Compound, System, Theory, Remark, Activation energy from the adsorbed reactant [eV]
fragmentation of a C6 chain adsorbed on Ru(10-15) into surface-bound CCCC and C2, chain-C6: a chain of bare carbon atoms, rev-vdW-DF2, this method missed its lab check, 0.89